DFT results

Compound  Space group  Case  Functional  Remark  Result
As2Se2S  C2/m, no. 12  S_Se center, 4i site at (0.27, 0, 0.33)  r2SCAN+rVV10 with HSE06 band edges  -  E(0/2-) - E_VBM 0.76 eV; E_CBM - E(0/2-) 0.35 eV
AgCd2GaSe4  I-42m, no. 121  N_Se center  r2SCAN+rVV10 with HSE06 band edges  further charges may be stable  E(0/-) - E_VBM 0.34 eV; E_CBM - E(0/-) 1.10 eV
Y(CN2)F  P21/m  Si on N's site, site 2e at 0.56 0.25 0.78  HSE  further charges may be stable  E(0/-) - E_VBM 2.67 eV; E_CBM - E(0/-) 1.89 eV
calcium thiosilicate  Pnma, no. 62  S_Si center  r2SCAN with HSE06 band edges  -  E(-/2-) - E_VBM 2.43 eV; E_CBM - E(-/2-) 1.83 eV; E(2-/4-) - E_VBM 3.40 eV; E_CBM - E(2-/4-) 0.86 eV
CsTmS2  R-3m  F on S's site  r2SCAN+rVV10 with HSE06 band edges  4f levels left out  E(+/0) - E_VBM 2.95 eV; E_CBM - E(+/0) 0.05 eV
FeSi4P4  P1, no. 1  S_P center, Wyckoff position 1a (0.16, 0.01, 0.31)  r2SCAN with HSE06 band edges  -  E(+/0) - E_VBM 1.83 eV; E_CBM - E(+/0) 0.04 eV
Cu2O  Pn-3m  Mg on Cu's site next to interstitial H  HSE  the host may rearrange around Mg_Cu–H_i(+1); the host may rearrange around Mg_Cu–H_i(0)  E(+/0) - E_VBM 0.23 eV; E_CBM - E(+/0) 1.80 eV
magnesium orthosilicate  Cmc21, no. 36  Si_Mg center, Wyckoff position 4a (0, 0.36, 0.17)  r2SCAN with HSE06 band edges  further charges may be stable  E(2+/0) - E_VBM 5.36 eV; E_CBM - E(2+/0) 1.39 eV